Computed values

1. Zr4Zn2In5 (space group No. 10): SOGGA mean density of states in a window of roughly ±0.4 eV centred on EF 0.476 states/eV per atom
2. SrPdF6 (space group No. 166), sulfur incorporated on the fluorine sublattice, substitution level 1/24: r2SCAN total spin magnetic moment of the cell 1 Bohr magnetons, largest local magnetic moment (spin contribution) 0.605 Bohr magnetons
3. Ti3Pd2 (space group P4/mmm): PBEsol minimum optical phonon frequency ω_min at the Γ point (imaginary modes negative) 53.63 1/cm
4. Hf5VRu4 (space group P4/mmm): PET-OMat-S (machine-learned potential) (remark: not the ground state) elastic stiffness c44 69.28 GPa, Poisson's ratio νH in the Hill approximation 0.294, speed of sound (longitudinal, polycrystalline) 4.649 km s⁻¹, isotropic aggregate VS 2.513 km s⁻¹, Debye temperature from elastic constants 323.2 K
5. KGeF3 (space group No. 11): SevenNet-l3i5+D3(BJ) (machine-learned potential) volume per atom 18 Å^3/atom
6. SnS (stannous sulfide) (space group No. 19), (001) slab, film thickness 8.3 Å: HSE06 (remark: doubtful: the cells may differ in a second way, such as a distortion that only some of them made, so their differences needn't come from the stated change) ionization energy 5.3 eV [expt.: SnS (Pnma): ionisation energy 4.71 eV (single crystal, 300 K, XPS)]
7. Ca2Ni2GaC (space group Immm), neutral C vacancy, 24-atom cell, from the pure elements: PET-OMAD-S (machine-learned potential) formation energy 0.7 eV
8. TaMo2BC (space group Pmc21): HSE06 calculated band gap 0.0 eV
9. La2Y2Zn3Ga (space group No. 160): PBEsol mean density of states in a window of roughly ±0.4 eV centred on EF 0.907 states/eV per atom, G_Hill 28.79 GPa, Hill-averaged Young's modulus 74.37 GPa, ω_max(Γ) of the simulation cell 144.1 1/cm, enthalpy of mixing ΔH_mix from the R-3m end members La4Zn3Ga and Y4Zn3Ga 21.34 meV atom⁻¹, Poisson's ratio νH in the Hill approximation 0.291
10. V2Se3SN6Cl4 (space group P1): r2SCAN (remark: doubtful: it includes the strain energy of another functional's geometry) enthalpy of mixing ΔH_mix from the P-1 end members VS2N3Cl2 and VSe2N3Cl2 -7.681 meV atom⁻¹
11. Ca2Pd3Zn (space group No. 166): HSE06 mean density of states in a window of roughly ±0.4 eV centred on EF 0.271 states/eV per atom
12. CaMgAgGa (space group F-43m), (110) surface, 9.8 Å film: LDA vacuum work function 3.3 eV
13. (11-20)-oriented YIr2O6 surface (space group No. 162), film thickness 5.2 Å: PBEsol (remark: not the ground state; doubtful) γ_surf 1.4 J/m²
14. Ti2CoGa (space group P4/mmm), (110) surface, 3.9 Å film: PBEsol calculated band gap 0.0 eV
15. (010)-oriented Ta2Ti3C5 surface (space group No. 71), film thickness 8.7 Å: r2SCAN+D3(BJ)-ATM mean density of states in a window of roughly ±0.2 eV centred on EF 0.219 states/eV per atom
16. RuB (space group P63/mmc), (10-10) surface, 9.8 Å film: PBEsol mean density of states in a window of roughly ±0.2 eV centred on EF 0.422 states/eV per atom
17. (001)-oriented Pd2Te surface (space group No. 139), film thickness 8.2 Å: r2SCAN mean density of states in a window of roughly ±0.2 eV centred on EF 0.602 states/eV per atom
18. (010)-oriented La3Al2Sn2 surface (space group No. 71), film thickness 11.4 Å: PET-OMAD-S (machine-learned potential) γ_surf 0.8 J/m²
19. (11-20)-oriented PtNi2Si4 surface (space group No. 166), film thickness 7.3 Å: SCAN+rVV10 (remark: doubtful: it includes the strain energy of another functional's geometry) γ_surf 2.0 J/m²
20. Mg2InBi (space group Pmmn), (100) surface, 8.0 Å film: HSE06 (remark: doubtful: it includes the strain energy of another functional's geometry) γ_surf 0.3 J/m²
21. CaMoO4 (calcium molybdenum oxide) (space group No. 15), germanium incorporated on the molybdenum sublattice, substitution level 1/4: PBEsol total spin magnetic moment of the cell 2 Bohr magnetons, largest local magnetic moment (spin contribution) 0.399 Bohr magnetons
22. Hf3Ti2C2N3 (space group Imm2), neutral Hf vacancy (site 3 of 3), 50-atom cell: r2SCAN mean density of states in a window of roughly ±0.4 eV centred on EF 0.230 states/eV per atom
23. PtAuAg2 (space group No. 25), neutral silver vacancy (next to 6 Ag, 2 Au and 4 Pt), 32-atom simulation cell, with respect to the elemental phases: vdW-DF3-opt2 (remark: doubtful: it includes the strain energy of another functional's geometry) formation energy 1.2 eV
24. (110)-oriented HfTiCu surface (space group No. 107), film thickness 4.3 Å: r2SCAN avg. NN distance rNN 2.491 Å, height difference between the highest and lowest nuclei in the film 2.130 Å, shortest interatomic distance 2.443 Å
25. ordered Sr0.5Ca0.5Pt4B (space group No. 162), neutral antisite platinum on the boron sublattice, 36-atom host supercell: r2SCAN average outward breathing displacement of the defect's nearest neighbours 0.333 Å, maximum host-atom displacement Δr_max 0.440 Å
26. B2 IrAl, manganese incorporated on the iridium sublattice, substitution level 1/16: r2SCAN mean density of states in a window of roughly ±0.4 eV centred on EF 0.124 states/eV per atom
27. Zr4CN3 (space group P-1), neutral C-on-N antisite (site 3 of 3), 32-atom cell, from the pure elements: PBEsol formation energy 1.8 eV
28. Sr3Cr2O8 (space group C2): PBEsol+DMFT largest long-lived d-shell local moment in the paramagnetic state 0.897 Bohr magnetons, instantaneous d-shell moment (maximum over sites) 1.777 Bohr magnetons, QP mass enhancement 2.016
29. VO (vanadium(II) oxide) (space group No. 129): HSE06 mean density of states in a window of roughly ±0.4 eV centred on EF 0.464 states/eV per atom
30. TiNiSnS3 (space group No. 11), two-dimensional crystal, 3 monolayers: r2SCAN+rVV10 avg. NN distance rNN 2.370 Å, thickness excluding van der Waals radii 18.96 Å, mean layer spacing 6.544 Å
31. Hf3Co (space group No. 63), rhodium incorporated on the cobalt sublattice, Rh doping level: 16.7%: PBEsol mean density of states in a window of roughly ±0.4 eV centred on EF 1.139 states/eV per atom
32. Zr2Ru3NiSiGe2 (space group No. 6): r2SCAN density 8.600 g cm⁻³, avg. NN distance rNN 2.500 Å, cell parameter a 6.418 Å, b 3.748 Å, unit cell dimension c 6.492 Å, conventional-cell β 117.5 degrees